| crystal | symmetry | system | method | remark | result |
|---|---|---|---|---|---|
| hexagonal tungsten mononitride | P-6m2 | +1% uniaxial strain along [1-100] | PET-OMat-S (machine-learned potential) | - | total energy per atom referenced to zero strain 1.644 meV atom⁻¹; uniaxial stress (tension positive) 4.820 GPa |
| R-niobium pentoxide | - | +1.5% uniaxial strain along [010] | PBE | - | total energy per atom referenced to zero strain 2.046 meV atom⁻¹; uniaxial stress (tension positive) 3.034 GPa |
| Na2K2OI2 | I4/mmm | +3.6% biaxial strain in the (001) plane | PET-OMAD-S+D3(BJ) (machine-learned potential) | - | total energy per atom referenced to zero strain 7.920 meV atom⁻¹; mean in-plane stress σ∥ (positive = tensile) 1.181 GPa |
| Na2LiNi3O6 (sodium lithium nickel oxide) | P-1 | -4.5% biaxial strain in the (010) plane | PET-OMat-S (machine-learned potential) | - | total energy per atom referenced to zero strain 27.84 meV atom⁻¹; mean in-plane stress σ∥ (positive = tensile) -11.08 GPa |
| intermetallic Ag3Cu2In | P-6m2 | +3% biaxial strain in the (0001) plane | PBE | doubtful | total energy per atom referenced to zero strain 12.04 meV atom⁻¹ |
| Hf2NbVN4 | C2/m | -0.8% uniaxial strain along [010] | SevenNet-l3i5 (machine-learned potential) | - | total energy per atom referenced to zero strain 0.529 meV atom⁻¹; uniaxial stress (tension positive) -1.941 GPa |
| ordered Mg0.5Zn0.5O | P3m1 | +1.5% biaxial strain in the (0001) plane | LDA | - | total energy per atom referenced to zero strain 2.974 meV atom⁻¹; mean in-plane stress σ∥ (positive = tensile) 2.765 GPa |
| Ti4ZnPbC2 (titanium zinc lead carbide) | P-6m2 | -3% uniaxial strain along [11-20], other dimensions held | PBE | - | total energy per atom referenced to zero strain 12.18 meV atom⁻¹; uniaxial stress (tension positive) -8.889 GPa |
| intermetallic Y5Ni2Bi | I4/mcm | -1.2% biaxial strain in the (001) plane | PBEsol | - | total energy per atom referenced to zero strain 1.192 meV atom⁻¹; mean in-plane stress σ∥ (positive = tensile) -0.648 GPa |
| LaAlH6 | R-3m | -0.5% biaxial strain in the (0001) plane | MACE-MPA-0+D3(BJ) (machine-learned potential) | - | total energy per atom referenced to zero strain 0.235 meV atom⁻¹; mean in-plane stress σ∥ (positive = tensile) -0.810 GPa |
| ordered Hf0.5Ti0.5O2 | P21 | -0.8% biaxial strain in the (001) plane | PBEsol | - | total energy per atom referenced to zero strain 1.927 meV atom⁻¹; mean in-plane stress σ∥ (positive = tensile) -3.436 GPa |
| ordered Si0.5Sn0.5 | Cm | +3% biaxial strain in the (001) plane | PBEsol | doubtful | total energy per atom referenced to zero strain 7.714 meV atom⁻¹ |
| NbAlB4 (niobium aluminum boride) | Pmmm | -1.2% biaxial strain in the (100) plane | PET-MAD-S 1.6 (machine-learned potential) | - | total energy per atom referenced to zero strain 4.315 meV atom⁻¹; mean in-plane stress σ∥ (positive = tensile) -6.457 GPa |
| W7Mo | C2/m | +1.6% uniaxial strain along [010] | EAM (force field) | - | total energy per atom referenced to zero strain 4.929 meV atom⁻¹; uniaxial stress (tension positive) 6.241 GPa |
| Zn2Cd2S3Se | P3m1 | +1.5% biaxial strain in the (0001) plane | MACE-MPA-0 (machine-learned potential) | - | total energy per atom referenced to zero strain 3.163 meV atom⁻¹; mean in-plane stress σ∥ (positive = tensile) 1.379 GPa |
| Ti7NbN8 (titanium niobium nitride) | C2/m | -1% uniaxial strain along [100] | PET-OMAD-S (machine-learned potential) | - | total energy per atom referenced to zero strain 0.913 meV atom⁻¹; uniaxial stress (tension positive) -3.107 GPa |
| bismuth sulfide (Bi2S3) | Pnma | +1% uniaxial strain along [010] | PET-MAD-S 1.6+D3(BJ) (machine-learned potential) | - | total energy per atom referenced to zero strain 0.515 meV atom⁻¹; uniaxial stress (tension positive) 0.662 GPa |
| ilmenite-type lithium metaarsenate | - | +1.6% biaxial strain in the (0001) plane | PET-OMAD-S (machine-learned potential) | - | total energy per atom referenced to zero strain 5.885 meV atom⁻¹; mean in-plane stress σ∥ (positive = tensile) 5.914 GPa |
| Ba2ZrTiO6 (barium zirconium titanium oxide) | Pmm2 | -0.75% uniaxial strain along [001] | rigid-ion Morse (force field) | doubtful | total energy per atom referenced to zero strain 0.647 meV atom⁻¹; uniaxial stress (tension positive) -2.019 GPa |
| intermetallic CoFe | Pm-3m | +2% uniaxial strain along [111], other dimensions held | PET-OMat-S (machine-learned potential) | - | total energy per atom referenced to zero strain 4.694 meV atom⁻¹; uniaxial stress (tension positive) 6.358 GPa |
| WTiO4 (tungsten titanium oxide) | Cmmm | +0.75% biaxial strain in the (001) plane | PET-OMAD-S (machine-learned potential) | - | total energy per atom referenced to zero strain 1.441 meV atom⁻¹; mean in-plane stress σ∥ (positive = tensile) 2.940 GPa |
| La3Ir8Ag | R3m | +0.75% biaxial strain in the (0001) plane | PET-MAD-S 1.6 (machine-learned potential) | - | total energy per atom referenced to zero strain 1.751 meV atom⁻¹; mean in-plane stress σ∥ (positive = tensile) 1.974 GPa |
| CdBaAs2O7 | P-1 | +3% biaxial strain in the (001) plane, other dimensions held | PBEsol | - | total energy per atom referenced to zero strain 11.08 meV atom⁻¹; mean in-plane stress σ∥ (positive = tensile) 3.810 GPa |
| Ga2In4P3As3 | Cm | +1.8% shear strain between [001] and [010] | r2SCAN | - | total energy per atom referenced to zero strain 0.623 meV atom⁻¹; tangential stress 0.442 GPa |